Computed values

Stillinger-Weber (force field) gives ordered Cd0.875Hg0.125Se0.875Te0.125 in P3m1 a shear modulus (Hill average) of 27.17 GPa, a Young's modulus (Hill average) of 69.23 GPa, an elastic constant C11 of 88.01 GPa, an elastic constant C12 of 33.59 GPa, an elastic constant C13 of 30.54 GPa and an elastic constant C33 of 94.55 GPa.